First-principles data

When MgZn2S2Te (Imm2) is calculated with BEEF-vdW, the volume is 24.5 Å³/atom.

When CdHgZnS3 (Cm) is calculated with PET-OMat-S (machine-learned potential) (remark: without LO-TO splitting), the top optical phonon is 295 cm-1.